Computed values

When Mg2Ir2Ga3 [C2/m] (+2.4% biaxial strain in the (001) plane) is calculated with DFT (LDA), the density of states within about 0.2 eV of the Fermi energy is 0.390 states/eV per atom.